AB-type thermal Ir ALD on Ir(211) (A = Ir(cod)(MeCp), B = O3), doses: 10 Pa for 2 s then 100 Pa for 10 s, with 5 s purges, cod: 1,5-cyclooctadiene; a mean-field microkinetic model on rev-vdW-DF2 (worse than guessing on published processes) (remark: this model missed its lab check; every site acts as a step edge in the model; the precursor already loosens a ligand as it lands; the model has no sink for the precursor's carbon, so any that stays limits growth; saturation is unsure, as dense layers rebuild the surface; etching; that may be false, as this functional puts deposition too far uphill; the outcome rests on a by-product's vapour pressure, which is very unsure; etching may be this functional's error); net areal density of Ir atoms added per cycle at 400 °C -5.2 atoms/nm²